Simulation summary

[DFT-r2SCAN] Cu_Ga with added H near the a-HfO2/a-InGaZnO4 interface, 3.1 Å into the amorphous InGaZnO4 from interface 1 (remark: one site in one model; not checked against measurements): binding energy (positive if bound) relative to interstitial H 5.8 Å into the amorphous InGaZnO4 (Fermi level at the VBM of amorphous InGaZnO4) = 0.02 eV, binding energy (positive if bound) relative to interstitial H 5.8 Å into the amorphous InGaZnO4 (Fermi level at mid-gap of amorphous InGaZnO4) = 0.18 eV, binding energy (positive if bound) relative to interstitial H 5.8 Å into the amorphous InGaZnO4 (Fermi level at the CBM of amorphous InGaZnO4) = 0.52 eV